## InGaZnO4 in the amorphous state, Ga atom (bonded to 4 O; 3.84 Å from the defect) at interstitial H (charge +1; as a hydroxyl; nearest metals Ga at 2.4 Å, Zn at 2.5 Å, In at 2.7 Å, Ga at 2.8 Å and In at 3.1 Å)
HSE06 on r2SCAN geometries results
remark: such values missed their lab check; a learned potential made the glass
⁷¹Ga quadrupolar coupling constant C_Q: -17.2 MHz

## amorphous In-Ga-Zn oxide (In:Ga:Zn = 1:2:1), Ga atom (bonded to 4 O; 3.72 Å from the defect) (the lower in coupling of 2 such) at an O vacancy (charge 0; the missing O was bonded to 3 In and 1 Ga; nearest metals In at 1.3 Å, Ga at 2.0 Å, In at 2.4 Å, In at 2.5 Å and Zn at 3.1 Å)
LAK on r2SCAN geometries results
remark: such values missed their lab check; a learned potential made the glass; the sign means little, as η is near 1
⁷¹Ga quadrupolar coupling constant C_Q: 18.2 MHz

## Ga2O3 in the amorphous state, Ga atom (bonded to 4 O; 3.03 Å from the defect) at an O vacancy holding two H (charge +2; as one H on metal and a hydroxyl; the missing O was bonded to 3 Ga; nearest metals Ga at 1.8 Å, Ga at 1.9 Å, Ga at 2.4 Å, Ga at 3.1 Å and Ga at 3.5 Å)
r²SCAN results
remark: such values missed their lab check; a learned potential made the glass; the sign means little, as η is near 1
⁷¹Ga quadrupolar coupling constant C_Q: 17.6 MHz
electric-field-gradient (EFG) asymmetry η: 0.92